r²SCAN predicts that iron-site bismuth in WFeBa$_2$O$_6$ double perovskite (Fm-3m) (sublattice concentration 1/4) (remark: doubtful: the run may have ended in a false, metastable or unconverged electronic or spin state) has a density of states within about 0.4 eV of the Fermi energy of 0.147 states/eV per atom and a spin polarization near the Fermi level of -98.17 %.

GGA-PBEsol gives In$_2$AuNa$_3$ (Fd-3m) a density of states within about 0.4 eV of the Fermi energy of 0.345 states/eV per atom.

GGA-PBEsol predicts that a neutral niobium-on-palladium antisite (site 5 of 5) in AgPd$_{14}$Nb (P4/mmm) (32 atoms/cell) has a density of states within about 0.4 eV of the Fermi energy of 0.860 states/eV per atom.

AM05 gives HfTa2SiGe (Pmc21) a density of states within about 0.4 eV of the Fermi energy of 0.322 states/eV per atom.

r²SCAN gives titanium-site rhenium in C15 Co$_2$Ti (Fd-3m) (dopant: Re, 25%) a density of states within about 0.4 eV of the Fermi energy of 0.989 states/eV per atom, a spin polarization near the Fermi level of -41.18 %, a M$_{tot}$ per cell of 10.92 μB and a maximum site-projected spin moment of 1.700 μB.

r²SCAN+rVV10 predicts that a neutral B vacancy in Ti3B2 (P4/mbm) (30-atom cell) has a density of states within about 0.4 eV of the Fermi energy of 0.976 states/eV per atom.

OFR2 gives germanium-site antimony (site 2 of 5) in Sn$_2$Ge$_5$ (P-1) (sublattice concentration 1/20) a density of states within about 0.4 eV of the Fermi energy of 0.169 states/eV per atom.

BEEF-vdW gives Mo2CoIr2Si4 (Imm2) a density of states within about 0.4 eV of the Fermi energy of 0.532 states/eV per atom.

r²SCAN+SOC predicts that Ga$_9$La$_3$Mg$_2$ (C2/m) has a density of states within about 0.4 eV of the Fermi energy of 0.339 states/eV per atom.

optB86b-vdW predicts that copper-site gold (site 3 of 5) in Cu$_9$Co$_4$Ru (P-6m2) (dopant: Au, 11.1%) has a density of states within about 0.4 eV of the Fermi energy of 0.881 states/eV per atom, a spin polarization near the Fermi level of -46.73 %, a M$_{tot}$ per cell of 5.745 μB and a maximum site-projected spin moment of 1.544 μB.

optB88-vdW predicts that magnesium-site indium in CuMgCa (P2$_1$/c) (sublattice concentration 1/8) has a density of states within about 0.4 eV of the Fermi energy of 0.560 states/eV per atom.

r²SCAN+SOC gives ruthenium-site iridium in InRuNb$_6$ (Pm-3) (sublattice concentration 1/4) a density of states within about 0.4 eV of the Fermi energy of 0.758 states/eV per atom.

r²SCAN gives a neutral nitrogen vacancy (site 3 of 3) in Zr$_2$Hf$_4$CN$_5$ (C2/m) (36 atoms/cell) a density of states within about 0.4 eV of the Fermi energy of 0.286 states/eV per atom.

HSE gives a neutral gold vacancy (site 2 of 2) in AgAu$_6$Mg (P-6m2) (24 atoms/cell) a density of states within about 0.4 eV of the Fermi energy of 0.231 states/eV per atom.

r²SCAN predicts that a neutral magnesium vacancy (13-fold site) in GaIn$_2$Mg$_6$ (P-62m) (27 atoms/cell) has a density of states within about 0.4 eV of the Fermi energy of 0.309 states/eV per atom.

GGA-PBEsol predicts that a neutral Co vacancy in MnFeCoPd (P4mm) (32-atom cell) has a density of states within about 0.4 eV of the Fermi energy of 1.227 states/eV per atom, a spin polarization near the Fermi level of 12.44 %, a M$_{tot}$ per cell of 53.89 μB and a maximum site-projected spin moment of 2.894 μB.

GGA-PBEsol gives ordered Hf$_{0.5}$Ti$_{0.5}$Si$_2$ (Pmma) a density of states within about 0.4 eV of the Fermi energy of 0.272 states/eV per atom, an arithmetic mean of the Voigt and Reuss shear moduli of 107.9 GPa, an E$_{VRH}$ of 257.8 GPa, a ν$_H$ of 0.194, a longitudinal acoustic velocity (polycrystalline average) of 6.722 km/s and a transverse elastic wave velocity in the polycrystal of 4.141 km/s.

MS1 predicts that Y substituting for Ta (site 2 of 2) in TaSe3 (P21/m) (1 in 8) has a density of states within about 0.4 eV of the Fermi energy of 0.160 states/eV per atom.

HSE gives HfZr3Co4Ni4In4 (P-43m) a density of states within about 0.4 eV of the Fermi energy of 0.149 states/eV per atom, a spin polarization near the Fermi level of 80.02 %, a maximum site-projected spin moment of 1.798 μB and a mixing energy relative to HfCoNiIn and ZrCoNiIn in the F-43m structure of 0.054 meV/atom.

OFR2 predicts that Sn$_2$Au$_2$CuAg (C2/m) has a density of states within about 0.4 eV of the Fermi energy of 0.314 states/eV per atom.

GGA-PBEsol predicts that a neutral Cu vacancy (11-fold site) in CaCu8As4 (I4/m) (26-atom cell) (remark: doubtful: it relaxed to a cell whose proportions differ from the given one's by over 8%) has a density of states within about 0.4 eV of the Fermi energy of 0.356 states/eV per atom.

HSE12 predicts that a neutral hydrogen interstitial defect in AlPt$_2$ScCa (I-4m2) (25 atoms/cell) has a density of states within about 0.4 eV of the Fermi energy of 0.366 states/eV per atom.

WC gives AlGa$_6$La (P4/mmm) a density of states within about 0.4 eV of the Fermi energy of 0.348 states/eV per atom.

GGA-PBEsol gives a neutral copper-on-zinc antisite (site 1 of 3) in Zn$_5$Cu$_4$Ta (P4/mmm) (40 atoms/cell) a density of states within about 0.4 eV of the Fermi energy of 0.299 states/eV per atom.

r²SCAN+SOC gives a neutral Au-on-Mg antisite in Mg4AuCu (I422) (48-atom cell) a density of states within about 0.4 eV of the Fermi energy of 0.339 states/eV per atom.

optB86b-vdW predicts that CuAg$_5$Mg$_2$ (Pbam) has a density of states within about 0.4 eV of the Fermi energy of 0.290 states/eV per atom.

BLYP predicts that In3Al3N5As (Cm) has a density of states within about 0.4 eV of the Fermi energy of 0.080 states/eV per atom.

GGA-PBEsol gives Nb$_4$Ti (I4/m) a density of states within about 0.4 eV of the Fermi energy of 1.450 states/eV per atom.

HSE predicts that sulfur-site phosphorus (next to 2 Cr, 1 Ga and 1 Ti) in GaCr$_2$Ti$_2$S$_8$ (Imm2) (sublattice concentration 1/16) has a density of states within about 0.4 eV of the Fermi energy of 0.052 states/eV per atom, a spin polarization near the Fermi level of 56.18 %, a M$_{tot}$ per cell of 12.97 μB and a maximum site-projected spin moment of 2.925 μB.

optB88-vdW predicts that Mg4La2IrRh (Amm2) has a density of states within about 0.4 eV of the Fermi energy of 0.657 states/eV per atom.

r²SCAN gives titanium-site niobium in CoCrTi$_2$ (Fm-3m) (sublattice concentration 1/16) (remark: doubtful) a density of states within about 0.4 eV of the Fermi energy of 0.881 states/eV per atom, a spin polarization near the Fermi level of -21.73 %, a M$_{tot}$ per cell of 13.61 μB and a maximum site-projected spin moment of 2.677 μB.

HISS gives a neutral silicon vacancy (next to 4 Co, 2 Ge and 2 Ni) in Ni$_2$Co$_2$GeSi$_3$ (Pm) (32 atoms/cell) a density of states within about 0.4 eV of the Fermi energy of 0.194 states/eV per atom.